Q: What does r2SCAN with HSE06 band edges give for In on Cu's site in CuInW2O8 [C2/c] (in the growth that favours it most) (remark: further charges may be stable)?
A: The formation energy E_f of the defect with charge +2 for a Fermi level at the top of the valence band is -0.68 eV.

Task: estimate the r2SCAN with HSE06 band edges result for P incorporated on the S sublattice (PS) in sodium tetrasulfide (NaS2) [I-42d] (16e site at (0.12, 0.65, 0.65), most favorable growth conditions for the defect).
Answer: formation energy E_f of the defect with charge +1 for a Fermi level at the top of the valence band 1.59 eV, formation energy E_f of the defect with charge 0 for a Fermi level at the top of the valence band 1.94 eV and formation energy E_f of the defect with charge -1 for a Fermi level at the top of the valence band 3.58 eV